We ran DD-r²SCAN on Na on Cd's site next to interstitial H in zinc-blende CdTe [F-43m] (in its lowest form at each charge) (remark: not checked against measurements) and found that its Ω_rel at q = 0 is 8.6 Å³, its formation energy sensitivity to equibiaxial tensile strain in the (001) plane for the defect with charge 0, ∂E_form/∂ε is -15 meV/%, its dE_f/dε for uniaxial stress ∥ [110] (ε > 0 in tension, q = 0, min. over orientations) is -21 meV/% and its rate of change of the formation energy with uniaxial-stress tensile strain along [110], q = 0, highest value over orientations is 6 meV/%.